Task: estimate the rev-vdW-DF2 result for the reaction CH3CHCH2* → CH3CHCH* + H* on Al-terminated D023-ZrAl3(110).
Answer: carbon-hydrogen distance in the activated complex (bond being broken) 1.55 Å, ν_imag of the transition state (magnitude, slab frozen) 653 1/cm, net QTAIM charge on the adsorbate in the transition state -1.48 e and ΔZPE‡ (forward) -0.17 eV